Crystal, Symmetry, Theory, Calculated band gap [eV]
Ta3W2V, P4/mmm, r²SCAN, 0.0